Relaxed structures from a DFT study of an O vacancy near the interface of HfO2 on In-terminated InP(001)

They can include metastable forms and reference structures, such as a clean host or a free molecule. Learned potentials proposed many of the starting structures, and made any amorphous part.

A periodic cell (H2Hf40In48O90P40, charge +2), relaxed in r2SCAN:
220
Lattice="11.8136 0 0 0 11.8136 0 -0.8021 0.7051 27.9106" pbc="T T T"
O 1.327 1.613 0.18
In 9.149 5.576 0.187
In 11.596 8.938 0.348
In 5.272 9.33 0.293
H 9.879 10.492 0.591
In 8.861 0.177 0.692
In 11.614 3.17 0.781
In 2.737 0.169 1.159
P 7.163 4.512 1.5
P 1.384 4.89 1.683
P 10.04 7.463 1.665
P 4.042 7.593 1.653
P 6.991 10.57 1.729
P 4.328 1.94 1.841
P 1.065 10.409 2.026
P 10.07 1.786 2.172
In 5.676 6.095 3.011
In 8.497 9.019 3.12
In 11.584 6.118 3.247
In 5.653 0.244 3.314
In 2.696 3.375 3.262
In 8.444 3.27 3.379
In 2.678 8.955 3.367
In 11.519 0.196 3.503
P 7.061 7.549 4.624
P 1.283 1.763 4.726
P 10.04 4.705 4.747
P 4.237 4.76 4.701
P 9.952 10.455 4.722
P 4.131 10.56 4.735
P 7.074 1.704 4.822
P 1.159 7.564 4.816
In 2.671 0.238 6.235
In 8.57 0.179 6.233
In 5.591 3.225 6.234
In 11.523 3.176 6.195
In 2.7 6.127 6.24
In 8.538 6.155 6.207
In 5.627 9.049 6.169
In 11.485 9.08 6.238
P 4.12 1.744 7.686
P 10.065 1.666 7.676
P 1.179 4.659 7.67
P 7.07 4.685 7.713
P 4.139 7.63 7.703
P 10.014 7.605 7.686
P 7.094 10.51 7.678
P 1.154 10.584 7.686
In 5.612 0.229 9.078
In 8.57 3.16 9.122
In 11.505 6.14 9.141
In 2.634 3.203 9.168
In 5.581 6.151 9.214
In 2.62 9.09 9.163
In 8.574 9.058 9.189
In 11.509 12.026 9.226
P 7.079 1.668 10.576
P 10.031 4.65 10.588
P 1.133 7.617 10.648
P 4.13 10.606 10.56
P 1.166 1.754 10.661
P 4.042 4.704 10.686
P 7.086 7.616 10.672
P 10.084 10.465 10.7
In 5.57 3.156 11.999
In 8.518 11.941 12.032
In 2.675 12.065 12.039
In -0.246 3.322 12.124
In 8.553 6.069 12.097
In 5.601 9.17 12.05
In 2.501 6.148 12.214
In -0.303 8.972 12.289
P 10.006 1.708 13.352
P 7.015 4.588 13.507
P 4.095 7.741 13.492
P 4.159 1.694 13.585
P 1.315 10.577 13.571
P 6.99 10.645 13.625
P 9.939 7.455 13.694
P 0.928 4.843 13.802
In 2.78 3.427 14.71
In 11.341 11.944 14.686
In 8.414 2.945 14.816
In 5.586 6.215 14.8
In 8.359 9.008 14.965
In 3.023 9.405 15.059
In 5.749 0.475 15.167
O 10.152 10.288 15.232
O 3.94 5.076 15.592
In 10.802 6.112 15.726
O 6.999 7.414 15.804
O 9.818 4.112 15.857
O 7.193 1.736 16.01
O 4.486 10.633 16.033
H 2.253 8.666 16.454
O 2.465 2.968 16.823
O -0.419 7.972 16.761
O -0.196 11.978 16.755
Hf 10.76 9.933 17.075
O 0.893 5.72 17.21
O 8.724 9.118 17.241
O 9.164 6.085 17.335
Hf 2.979 5.014 17.361
O 5.141 1.159 17.525
Hf 7.637 7.323 17.748
Hf 9.253 4.045 17.797
O 6.928 11.295 17.806
O 9.111 1.939 17.883
O 3.254 6.957 17.922
Hf 4.96 10.807 17.936
O -0.489 3.191 18.099
Hf 1.164 7.682 18.064
Hf 7.154 1.567 18.209
Hf 3.499 2.007 18.247
O 7.313 3.848 18.15
O 4.45 3.926 18.236
O 5.943 8.828 18.183
O 0.734 9.676 18.196
Hf 10.969 1.189 18.372
O 3.043 11.804 18.443
O 9.889 11.153 18.48
O 6.127 6.342 18.79
Hf 0.112 4.867 19.049
Hf 8.152 10.17 19.042
O 2.092 4.661 19.235
Hf 4.582 7.691 19.314
O 8.538 7.849 19.534
O 4.092 9.763 19.517
Hf 5.864 4.461 19.592
O 9.886 4.775 19.639
O -0.005 6.89 19.61
Hf 1.933 10.496 19.629
O 0.532 12.004 19.619
O 6.181 2.464 19.874
O 2.198 8.281 19.862
O 7.777 12.249 19.965
O 3.233 2.476 20.18
O 10.409 1.581 20.494
O 4.184 5.484 20.531
O 6.821 9.784 20.627
O 9.54 10.005 20.648
O 5.023 12.056 20.721
O 0.301 4.151 20.904
Hf 9.579 6.884 21.004
Hf 2.381 4.248 21.213
Hf 10.937 11.492 21.162
O 0.554 9.912 21.268
Hf 6.766 1.343 21.449
Hf 10.209 3.383 21.45
O 4.887 7.938 21.353
Hf 4.971 10.17 21.448
Hf 1.083 7.81 21.521
O 2.858 11.023 21.505
O 6.481 4.914 21.569
Hf 3.407 1.205 21.766
O 9.244 5.148 21.978
O 8.213 2.708 22.07
O 11.051 7.538 22.114
Hf 8.209 9.898 22.117
O 1.938 2.597 22.267
O 1.856 6.001 22.317
Hf 4.988 6.101 22.348
O 8.354 7.863 22.408
O 5 2.06 22.576
O 6.688 11.334 22.645
O 0.38 12.198 22.601
O 9.617 11.273 22.778
O 2.175 8.673 23.005
O 3.879 4.491 23.084
O 11.121 3.324 23.218
Hf 1.586 10.633 23.212
Hf 7.776 4.492 23.277
O 4.573 10.087 23.431
O 2.707 0.704 23.731
Hf 0.709 2.019 23.87
O 6.482 6.051 23.874
O 4.002 6.788 24.139
O 8.074 9.748 24.19
O -0.16 9.85 24.172
Hf 4.563 2.952 24.428
O 6.516 3.187 24.412
Hf 2.167 5.693 24.383
O 8.999 5.887 24.381
Hf 8.027 7.673 24.548
O 2.087 3.602 24.626
Hf 6.219 10.77 24.636
O 10.793 0.871 24.726
O 8.931 3.385 24.704
O 0.074 6.038 24.681
O 6.023 8.47 24.806
Hf 9.863 10.799 24.751
Hf 3.679 8.775 24.853
O 5.208 0.803 24.956
O 2.354 10.325 25.105
Hf 10.395 4.663 25.193
Hf -0.08 8.078 25.186
O 7.929 11.889 25.326
O 1.959 7.57 25.371
O 9.764 8.429 25.422
Hf 7.777 2.029 25.653
Hf 5.463 6.502 25.739
O -0.133 3.195 25.83
Hf 3.356 12.038 25.753
O 1.385 1.198 25.851
O 4.928 4.582 25.976
O 4.739 10.348 26.096
O 3.667 2.345 26.324
O 7.331 6.848 26.398
Hf -0.625 1.152 26.632
Hf 1.814 3.245 26.62
O 2.131 5.216 26.631
O 4.168 7.707 26.669
O 10.706 10.998 26.663
O 9.362 1.869 26.986
O 9.852 5.057 27.139
O 0.211 8.287 27.154
O 6.728 2.211 27.332
In 2.019 7.105 27.621
O 3.106 11.611 27.732
In 5.133 3.452 27.835

A periodic cell (H2Hf40In48O90P40, charge +2), relaxed in r2SCAN:
220
Lattice="11.8136 0 0 0 11.8136 0 -0.8021 0.7051 27.9106" pbc="T T T"
O 1.428 1.469 0.173
In 9.08 5.598 0.192
In 11.599 8.899 0.265
In 5.215 9.351 0.27
In 11.549 3.156 0.498
H 9.777 10.482 0.458
In 8.811 0.172 0.677
In 2.742 0.129 1.201
P 7.137 4.508 1.525
P 1.339 4.823 1.562
P 10.025 7.479 1.639
P 4.002 7.584 1.618
P 6.949 10.557 1.731
P 4.346 1.905 1.864
P 1.035 10.355 2.004
P 10.09 1.801 2.084
In 5.632 6.087 2.998
In 8.476 9.007 3.105
In 2.654 3.352 3.192
In 11.574 6.07 3.165
In 5.641 0.22 3.34
In 8.457 3.234 3.347
In 11.493 0.186 3.44
In 2.639 8.914 3.354
P 7.038 7.529 4.614
P 1.258 1.738 4.694
P 4.185 4.729 4.673
P 10.032 4.688 4.715
P 4.092 10.528 4.727
P 9.934 10.45 4.702
P 7.074 1.693 4.82
P 1.123 7.505 4.788
In 5.593 9.022 6.15
In 2.629 0.207 6.217
In 11.497 3.149 6.158
In 5.559 3.204 6.208
In 2.665 6.088 6.226
In 8.523 6.125 6.184
In 11.459 9.042 6.203
In 8.546 11.967 6.224
P 10.043 1.644 7.662
P 4.09 1.708 7.672
P 1.135 4.625 7.661
P 7.046 4.659 7.704
P 4.105 7.603 7.687
P 9.994 7.574 7.682
P 1.121 10.541 7.684
P 7.057 10.485 7.664
In 8.549 3.129 9.111
In 2.583 3.156 9.138
In 5.567 11.998 9.074
In 5.561 6.143 9.194
In 11.481 6.106 9.151
In 2.589 9.045 9.166
In 8.534 9.03 9.163
In 11.454 11.98 9.208
P 7.066 1.609 10.57
P 1.107 1.712 10.647
P 9.986 4.627 10.606
P 3.993 4.684 10.624
P 4.106 10.551 10.589
P 1.112 7.577 10.681
P 7.058 7.612 10.679
P 10.024 10.425 10.703
In 5.549 3.156 11.887
In 2.569 11.978 12.012
In -0.301 3.268 12.126
In 8.529 6.081 12.114
In 5.591 9.144 12.11
In 8.466 11.877 12.07
In 2.527 6.112 12.226
In 11.43 8.918 12.288
P 4.098 1.705 13.438
P 9.936 1.659 13.383
P 6.878 4.634 13.441
P 4.144 7.661 13.554
P 1.21 10.52 13.582
P 0.929 4.78 13.78
P 9.919 7.405 13.762
P 7.009 10.568 13.781
In 8.329 3.063 14.672
In 2.784 3.381 14.692
In 11.247 11.884 14.739
In 5.592 6.181 15.012
In 2.879 9.252 15.033
In 5.393 12.115 15.026
In 8.364 8.863 15.191
O 10.046 10.274 15.353
O 3.882 5.028 15.596
O 9.75 4.18 15.707
In 10.968 6.01 15.713
O 4.215 10.632 15.914
O 7.22 7.066 16.075
H 2.209 8.402 16.394
O 7.59 2.494 16.573
O -0.366 7.979 16.736
O 2.6 2.799 16.79
O -0.224 11.894 16.8
O 0.837 5.688 17.143
Hf 10.824 9.873 17.14
O 5.325 1.019 17.22
Hf 2.87 4.903 17.361
O 8.827 8.914 17.362
Hf 9.16 3.656 17.569
O 9.852 5.786 17.663
O 5.19 8.681 17.696
O -0.443 3.085 17.849
Hf 4.895 10.619 17.817
Hf 7.966 6.686 17.937
O 6.938 10.975 17.937
O 3.125 6.781 17.986
O 9.21 1.638 18.144
Hf 1.146 7.614 18.088
Hf 7.257 1.189 18.23
Hf 3.738 1.954 18.173
O 4.503 3.959 18.204
O 7.506 4.707 18.223
O 0.85 9.646 18.168
Hf 11.139 1.18 18.436
O 3.147 11.797 18.389
O 10.068 10.93 18.762
Hf -0.214 4.852 18.939
O 6.078 6.535 19.007
O 1.844 4.472 19.091
Hf 8.314 9.874 19.134
Hf 4.419 7.71 19.278
O 6.426 2.471 19.604
O 9.775 4.069 19.554
Hf 5.889 4.569 19.565
O 8.578 7.681 19.586
O 4.134 9.814 19.584
Hf 2.008 10.493 19.614
O 0.661 11.999 19.649
O -0.005 6.883 19.686
O 2.257 8.259 19.844
O 3.293 2.466 20.074
O 7.855 12.063 20.12
O 4.083 5.381 20.539
O 10.516 1.501 20.551
O 6.821 9.651 20.607
O 5.064 12.117 20.661
O 9.595 9.641 20.828
O 0.154 4.268 20.856
Hf 2.235 4.242 21.034
Hf 10.931 11.362 21.092
O 0.606 9.874 21.203
Hf 9.602 7.156 21.298
Hf 6.768 1.375 21.396
Hf 10.149 3.317 21.399
O 4.79 7.938 21.386
Hf 4.99 10.182 21.436
Hf 1.142 7.784 21.524
O 2.899 11.065 21.484
O 6.408 4.902 21.564
Hf 3.438 1.256 21.703
O 9.244 5.271 21.847
O 8.182 2.758 22.029
O 1.896 2.606 22.13
Hf 8.138 10.014 22.17
O 1.923 5.986 22.25
Hf 4.889 6.096 22.334
O -0.631 7.624 22.404
O 5.032 2.125 22.51
O 8.263 7.96 22.517
O 0.357 12.151 22.525
O 6.631 11.396 22.619
O 9.599 11.321 22.714
O 2.204 8.696 22.979
Hf 7.766 4.579 23.215
Hf 1.611 10.661 23.159
O 11.121 3.381 23.272
O 3.865 4.499 23.277
O 4.565 10.128 23.42
O 2.691 0.754 23.661
Hf 0.69 1.994 23.738
O 6.44 6.085 23.852
O 3.982 6.825 24.132
O -0.166 9.93 24.121
O 8.034 9.835 24.209
O 8.981 5.975 24.328
Hf 4.637 2.975 24.435
O 6.557 3.224 24.374
Hf 2.155 5.677 24.36
O 8.924 3.446 24.618
O 1.812 3.636 24.595
O 0.074 6.041 24.624
Hf 7.983 7.749 24.624
Hf 6.17 10.83 24.648
O 10.762 0.945 24.702
Hf 9.871 10.86 24.723
O 5.996 8.53 24.814
Hf 3.66 8.805 24.83
O 5.157 0.84 24.913
Hf -0.109 8.09 25.022
Hf 10.39 4.702 25.094
O 2.336 10.377 25.063
O 1.918 7.608 25.306
O 7.905 11.978 25.269
O 9.754 8.532 25.382
Hf 7.825 2.098 25.646
O 1.304 1.3 25.718
Hf 5.416 6.505 25.716
Hf 3.309 12.093 25.711
O 5.013 4.575 26.032
O 4.704 10.408 26.084
O -0.297 3.402 26.216
O 3.613 2.393 26.261
O 7.264 6.91 26.41
O 2.225 5.242 26.544
Hf -0.617 1.172 26.626
Hf 1.764 3.282 26.588
O 4.128 7.741 26.64
O 10.695 11.036 26.636
O 9.369 1.907 26.979
O 9.699 5.157 27.046
O 0.167 8.275 27.035
O 6.711 2.211 27.301
In 1.969 7.127 27.548
O 3.052 11.637 27.677
In 5.13 3.45 27.866

A periodic cell (H2Hf40In48O90P40, charge +1, net moment 1 μB), relaxed in r2SCAN:
220
Lattice="11.8136 0 0 0 11.8136 0 -0.8021 0.7051 27.9106" pbc="T T T"
O 1.289 1.656 0.152
In 9.262 5.409 0.188
In 11.54 8.915 0.343
In 5.274 9.323 0.333
H 9.738 10.501 0.438
In 8.807 0.193 0.69
In 11.53 3.232 0.738
In 2.692 0.167 1.149
P 7.051 4.577 1.492
P 1.334 4.895 1.722
P 9.936 7.506 1.653
P 3.982 7.612 1.657
P 4.266 1.943 1.837
P 6.945 10.603 1.779
P 0.997 10.43 2.007
P 10.035 1.794 2.159
In 5.574 6.08 3.023
In 8.472 9.05 3.142
In 11.495 6.171 3.213
In 5.586 0.27 3.335
In 8.376 3.301 3.308
In 2.658 3.38 3.274
In 2.609 8.978 3.357
In 11.461 0.207 3.505
P 7 7.559 4.613
P 1.229 1.772 4.734
P 9.979 4.715 4.718
P 4.164 4.766 4.75
P 4.071 10.568 4.746
P 7.035 1.737 4.814
P 1.098 7.58 4.814
P 9.91 10.483 4.764
In 2.618 0.25 6.24
In 8.518 0.213 6.238
In 5.553 3.236 6.241
In 11.461 3.198 6.176
In 8.484 6.164 6.183
In 5.581 9.05 6.162
In 11.444 9.092 6.249
In 2.626 6.142 6.252
P 4.08 1.748 7.694
P 10.023 1.687 7.687
P 1.117 4.663 7.681
P 7.034 4.697 7.722
P 4.091 7.637 7.709
P 9.967 7.603 7.684
P 7.048 10.521 7.676
P 1.115 10.591 7.705
In 5.571 0.232 9.081
In 8.531 3.175 9.13
In 11.454 6.146 9.148
In 2.592 3.211 9.163
In 5.539 6.16 9.212
In 2.586 9.097 9.172
In 8.533 9.066 9.179
In 11.467 12.039 9.228
P 7.046 1.669 10.581
P 9.995 4.653 10.607
P 4.101 10.607 10.573
P 1.136 1.758 10.67
P 4.007 4.704 10.69
P 1.098 7.616 10.654
P 7.053 7.621 10.674
P 10.049 10.464 10.7
In 5.537 3.155 12.001
In 8.485 11.939 12.032
In 2.647 12.068 12.044
In -0.275 3.323 12.131
In 8.52 6.079 12.102
In 5.577 9.174 12.058
In 2.472 6.15 12.218
In -0.334 8.974 12.289
P 9.986 1.695 13.352
P 6.991 4.584 13.507
P 4.074 7.737 13.497
P 4.138 1.687 13.595
P 1.296 10.57 13.576
P 6.968 10.643 13.638
P 9.917 7.452 13.7
P 0.907 4.838 13.812
In 2.759 3.419 14.718
In 11.323 11.934 14.692
In 8.395 2.941 14.807
In 5.569 6.213 14.802
In 8.346 9.008 14.974
In 3.009 9.402 15.067
In 5.73 0.473 15.187
O 10.145 10.274 15.24
O 3.932 5.062 15.588
In 10.804 6.095 15.719
O 9.821 4.091 15.838
O 6.992 7.401 15.805
O 7.195 1.724 16.012
O 4.482 10.613 16.045
H 2.246 8.648 16.455
O 2.475 2.948 16.83
O -0.411 7.947 16.761
O -0.185 11.943 16.757
Hf 10.769 9.908 17.078
O 0.908 5.695 17.208
O 8.728 9.096 17.238
O 9.17 6.056 17.334
Hf 2.992 4.997 17.369
O 5.15 1.135 17.519
Hf 7.647 7.299 17.743
Hf 9.264 4.005 17.781
O 6.937 11.271 17.814
O 9.123 1.905 17.881
O 3.263 6.942 17.922
Hf 4.969 10.778 17.949
O -0.46 3.15 18.073
O 7.326 3.82 18.148
Hf 1.17 7.652 18.075
Hf 7.163 1.543 18.216
O 4.464 3.906 18.234
O 5.951 8.807 18.193
O 0.743 9.647 18.207
Hf 3.511 1.986 18.253
Hf 10.984 1.159 18.377
O 9.901 11.119 18.484
O 3.056 11.783 18.454
O 6.139 6.32 18.779
Hf 0.123 4.832 19.041
Hf 8.16 10.139 19.053
O 2.109 4.644 19.236
Hf 4.587 7.663 19.328
O 8.541 7.838 19.527
O 4.098 9.737 19.525
Hf 5.878 4.446 19.592
O 9.904 4.694 19.615
O 0.005 6.853 19.603
Hf 1.946 10.465 19.641
O 0.549 11.977 19.62
O 6.18 2.444 19.87
O 2.211 8.247 19.875
O 7.784 12.232 19.971
O 3.247 2.455 20.181
O 10.424 1.548 20.485
O 4.21 5.493 20.517
O 6.831 9.769 20.638
O 9.548 9.979 20.659
O 5.03 12.035 20.724
O 0.32 4.124 20.893
Hf 9.566 6.902 21.034
Hf 2.399 4.24 21.218
Hf 10.96 11.462 21.172
O 0.573 9.889 21.267
Hf 10.212 3.356 21.42
O 4.896 7.931 21.361
Hf 6.767 1.331 21.454
Hf 1.1 7.775 21.537
Hf 4.982 10.149 21.467
O 2.879 10.99 21.522
O 6.498 4.909 21.558
Hf 3.417 1.187 21.774
O 9.262 5.134 21.946
O 8.223 2.696 22.041
O 11.06 7.535 22.113
Hf 8.215 9.902 22.135
O 1.963 2.59 22.272
O 1.898 5.982 22.31
Hf 5.01 6.095 22.361
O 8.355 7.863 22.41
O 5.006 2.047 22.578
O 0.406 12.174 22.599
O 6.691 11.327 22.652
O 9.634 11.259 22.78
O 2.138 8.631 23.049
O 3.912 4.491 23.068
O -0.658 3.306 23.179
Hf 1.61 10.611 23.232
Hf 7.788 4.487 23.271
O 4.598 10.046 23.453
O 2.711 0.69 23.741
Hf 0.748 1.995 23.882
O 6.505 6.043 23.873
O 4.035 6.795 24.155
O 8.085 9.743 24.203
O -0.133 9.858 24.185
O 9.042 5.881 24.33
Hf 4.564 2.948 24.447
O 6.526 3.191 24.405
Hf 2.232 5.686 24.414
O 8.952 3.372 24.647
O 2.185 3.581 24.631
O 0.158 6.06 24.587
Hf 8.069 7.653 24.579
O 10.823 0.843 24.715
Hf 6.233 10.77 24.656
O 6.066 8.45 24.846
Hf 9.879 10.784 24.763
Hf 3.718 8.755 24.925
O 5.208 0.794 24.955
Hf 10.499 4.624 25.017
O 2.385 10.309 25.121
Hf -0.028 8.074 25.174
O 7.941 11.908 25.306
O 9.808 8.439 25.392
O 2.005 7.557 25.452
Hf 7.806 2.049 25.646
O -0.054 3.124 25.7
Hf 5.521 6.495 25.777
Hf 3.369 12.025 25.784
O 1.418 1.156 25.882
O 4.91 4.579 25.951
O 4.768 10.346 26.128
O 3.69 2.33 26.356
O 7.406 6.787 26.4
Hf -0.624 1.162 26.625
Hf 1.826 3.221 26.626
O 2.103 5.197 26.639
O 4.247 7.703 26.703
O 10.692 11.006 26.676
O 10.104 5.027 26.926
O 9.383 1.912 26.965
O 0.181 8.282 27.152
O 6.728 2.23 27.317
In 1.926 7.056 27.694
O 3.107 11.602 27.758
In 5.127 3.471 27.851

A periodic cell (H2Hf40In48O90P40, charge +1, net moment 1 μB), relaxed in r2SCAN:
220
Lattice="11.8136 0 0 0 11.8136 0 -0.8021 0.7051 27.9106" pbc="T T T"
O 1.341 1.57 0.233
In 9.141 5.532 0.206
In 11.707 8.729 0.221
In 5.294 9.243 0.274
H 9.857 10.418 0.614
In 8.874 0.07 0.811
In 11.629 3.078 0.895
In 2.758 0.094 1.162
P 7.175 4.474 1.524
P 10.064 7.435 1.63
P 4.011 7.516 1.599
P 1.404 4.839 1.679
P 6.959 10.489 1.764
P 4.322 1.888 1.851
P 1.047 10.326 1.941
P 10.052 1.72 2.253
In 5.648 6.056 2.991
In 8.51 8.956 3.105
In 11.589 6.072 3.214
In 5.636 0.192 3.319
In 2.7 3.333 3.263
In 2.669 8.908 3.314
In 8.432 3.241 3.411
In 11.543 0.099 3.489
P 7.053 7.501 4.596
P 1.28 1.708 4.698
P 4.231 4.724 4.697
P 10.039 4.689 4.732
P 9.945 10.4 4.713
P 4.102 10.513 4.71
P 7.047 1.664 4.823
P 1.151 7.532 4.784
In 11.514 3.137 6.145
In 5.619 9.012 6.122
In 2.663 0.201 6.214
In 5.572 3.19 6.232
In 2.689 6.1 6.213
In 8.528 6.128 6.188
In 11.478 9.032 6.221
In 8.564 11.957 6.206
P 10.052 1.648 7.63
P 1.151 4.634 7.624
P 7.068 10.483 7.639
P 4.088 1.718 7.678
P 7.055 4.664 7.686
P 4.131 7.612 7.66
P 9.994 7.579 7.678
P 1.136 10.557 7.653
In 5.589 12.008 9.046
In 8.56 3.142 9.073
In 2.588 3.193 9.137
In 11.498 6.112 9.116
In 2.61 9.069 9.112
In 5.565 6.138 9.172
In 8.545 9.05 9.159
In 11.495 12.014 9.172
P 7.061 1.656 10.512
P 4.084 10.593 10.535
P 1.115 1.75 10.636
P 10.009 4.631 10.555
P 3.979 4.732 10.625
P 1.132 7.606 10.607
P 7.058 7.609 10.646
P 10.071 10.464 10.645
In 5.507 3.155 11.861
In 5.543 9.144 12.012
In 8.523 11.956 11.96
In 2.622 12.061 12.006
In -0.303 3.3 12.114
In 8.556 6.078 12.056
In 2.48 6.171 12.215
In -0.311 8.972 12.216
P 9.933 1.717 13.375
P 6.933 4.6 13.356
P 4.137 1.717 13.479
P 7.013 10.599 13.524
P 4.056 7.779 13.554
P 1.241 10.596 13.56
P 10.03 7.392 13.662
P 0.892 4.832 13.779
In 2.773 3.433 14.65
In 8.249 2.983 14.738
In 11.272 11.952 14.712
In 5.572 6.171 14.753
In 8.444 8.965 14.795
In 5.788 0.48 14.953
In 2.978 9.513 15.065
O 10.027 10.339 15.309
O 3.908 5.088 15.547
In 11.01 6.1 15.705
O 9.452 4.273 15.789
O 7.142 7.25 15.781
O 4.451 10.848 15.902
O 7.027 1.814 15.979
O 2.342 3.047 16.724
O -0.36 8.146 16.688
H 2.395 9.033 16.669
O -0.265 12.009 16.78
O 0.952 5.872 17.132
Hf 10.675 9.982 17.148
Hf 2.878 5.095 17.288
O 8.62 9.249 17.471
O 5.013 1.33 17.671
Hf 9.226 4.046 17.737
O 10.26 5.796 17.65
Hf 7.187 7.7 17.705
O 6.817 11.463 17.736
Hf 4.827 11.037 17.823
O 9.037 1.974 17.871
O 3.151 7.02 17.891
O 5.665 8.983 17.943
O 7.224 3.981 18.01
O 11.245 3.247 18.126
Hf 1.151 7.808 18.062
Hf 7.033 1.753 18.163
Hf 3.283 2.097 18.213
O 4.327 3.962 18.197
O 0.603 9.763 18.328
O 2.904 11.871 18.292
Hf 10.952 1.268 18.411
O 5.751 6.503 18.626
O 9.908 11.297 18.577
Hf -0.108 5.073 18.971
O 1.924 4.618 19.104
Hf 8.103 10.573 19.064
O 8.309 7.221 19.265
Hf 4.346 7.937 19.266
Hf 5.765 4.588 19.413
O 4.125 10.005 19.504
Hf 1.918 10.601 19.639
O 0.227 6.989 19.711
O 0.538 12.119 19.652
O 9.597 4.674 19.824
O 2.307 8.447 19.812
O 7.69 0.6 19.912
O 6.212 2.676 19.935
O 3.092 2.449 20.155
O 10.332 1.56 20.522
O 6.824 9.766 20.524
O 9.478 9.981 20.578
O 4.177 5.159 20.702
O 0.16 4.237 20.843
O 5.005 12.184 20.766
Hf 8.551 6.303 20.944
Hf 2.223 4.243 21.072
O 6.748 5.457 21.19
Hf 10.926 11.477 21.156
O 4.812 7.908 21.263
O 0.543 9.926 21.259
Hf 5.001 10.294 21.424
Hf 6.699 1.46 21.488
Hf 10.221 3.366 21.486
O 2.853 11.132 21.492
Hf 1.067 7.811 21.571
Hf 3.374 1.299 21.82
Hf 8.211 9.828 22.084
O 8.119 2.748 22.196
O 1.904 2.683 22.285
O 9.327 5.03 22.3
O 1.958 5.975 22.28
Hf 4.993 6.104 22.322
O 8.266 7.779 22.385
O 5.007 2.144 22.618
O 6.725 11.329 22.561
O 0.37 12.222 22.578
O -0.383 7.637 22.807
O 9.638 11.174 22.76
O 2.325 8.769 22.892
O 11.139 3.233 23.241
Hf 1.592 10.66 23.201
O 4.012 4.522 23.327
O 4.644 10.09 23.389
Hf 7.892 4.354 23.581
O 2.687 0.736 23.746
O 6.513 5.912 23.833
Hf 0.713 1.993 23.919
O 4.063 6.815 24.069
O 8.062 9.716 24.15
O -0.084 9.931 24.211
Hf 2.252 5.596 24.349
Hf 4.599 2.968 24.543
O 6.581 3.077 24.583
O 9.026 5.856 24.619
Hf 8.04 7.652 24.568
Hf 6.233 10.757 24.623
O 2.146 3.496 24.68
O 0.175 5.807 24.738
O 10.82 0.817 24.777
Hf -0.101 7.948 24.814
O 6.047 8.401 24.759
Hf 3.681 8.765 24.761
Hf 9.895 10.723 24.764
O 5.207 0.747 24.938
O 9.017 3.308 24.882
O 2.41 10.327 25.069
O 1.947 7.534 25.166
O 9.798 8.479 25.324
Hf 10.48 4.63 25.356
O 7.947 11.82 25.355
Hf 5.456 6.489 25.714
Hf 7.843 1.925 25.803
Hf 3.381 12.002 25.779
O 1.431 1.13 25.941
O -0.087 3.108 25.871
O 5.008 4.562 26.06
O 4.787 10.293 26.075
O 3.717 2.309 26.395
O 7.304 6.873 26.423
O 2.218 5.173 26.612
O 4.114 7.674 26.593
Hf -0.581 1.059 26.687
Hf 1.851 3.201 26.676
O 10.672 10.932 26.695
O 0.212 8.124 26.975
O 9.422 1.794 27.098
O 9.888 4.998 27.263
O 6.743 2.095 27.433
In 1.986 7.091 27.494
O 3.157 11.545 27.745
In 5.18 3.403 27.907
